DFT results

O-deficient site (V_O) with 2 H added, close to the a-HfO2/a-SiO2 interface, 5.5 Å into the amorphous HfO2 from interface 1
functional: r2SCAN meta-GGA
remark: one site in one model; the passivant doesn't stay bonded at the defect; the same calculation in HSE06 missed its lab check
(+4/+2) charge transition level above the VBM of amorphous HfO2: 2.14 eV

oxygen vacancy near the a-HfO2/a-Al2O3 interface, 0.9 Å into the amorphous HfO2 from interface 1, at a site bonded to 1 Al + 2 Hf
functional: r2SCAN meta-GGA
remark: one site in one model; the defect moves or rebonds away from this site; not converged with the cell's size; a lower structure may be missing; the same calculation in HSE06 missed its lab check
(+2/0) charge transition level above the VBM of amorphous HfO2: 3.28 eV